Computed values

HSE06 gives orthorhombic Fr3CsBr4Cl4 in Amm2, #38 a GH of 2.81 GPa, a Young's modulus (Voigt–Reuss–Hill average) of 7.49 GPa, a maximum zone-centre phonon frequency ω_max of the modelled cell of 258.8 cm^-1, an energy of mixing ΔE_mix (reference states: FrBrCl and CsBrCl, both in space group C2/m) of 0.458 meV/atom, a Hill-averaged Poisson ratio of 0.331 and a polycrystalline longitudinal elastic wave velocity vl of 1.706 km/s.